formula	method	remark	diffusion barrier of the Ni_CuV_Cu pair along [310] [eV]	diffusion barrier of the Ni_CuV_Cu pair along [-130] [eV]
Ni diffusion along the Σ5 (001) twist grain boundary in fcc Cu	r²SCAN	this method missed its lab check	0.49	0.50